{"formula": "(111) surface of silicon with one H atop every top-layer Si atom", "case": "etch step (*Si)SiHF2 + HF(g) → *SiH + SiHF3(g) (HF breaking the last Si-Si back bond), 1.15 nm² cell", "xc": "RPBE//r2SCAN+rVV10", "remark": "not checked against measurements", "adsorption energy before reaction (negative if bound) [eV]": -0.05, "reaction energy (from the separated reactants to the separated products) [eV]": -1.46, "reaction energy (from the separated reactants to the adsorbed products, before desorption) [eV]": -1.34, "desorption energy of the gaseous product [eV]": -0.11}